Simulation summary

[r2SCAN meta-GGA] V2Ta Laves phase (space group Fd-3m, no. 227), point defect Au(V), site fraction 1/16: cell parameter a = 7.128 Å, mean dopant–neighbour distance over the 6 closest atoms = 2.593 Å, atomic volume change ΔΩ/Ω_0 = 1.066 %
[HSE06 hybrid DFT] Au3Sn2Bi (space group P21/m), (010) surface, 4.2 Å film: theoretical energy band gap = 0.0 eV
[r²SCAN+SOC] intermetallic MgMoPd6 (space group P4/mmm, no. 123), neutral point defect V(Pd) (next to 2 Mg, 2 Mo and 8 Pd), 32-site supercell: density of electronic states g(E) within roughly 0.4 eV on either side of the Fermi level = 0.568 states/eV per atom
[r2SCAN meta-GGA] ζ′-SnAu5 (10-10) surface, thickness t = 5.9 Å: WF = 4.8 eV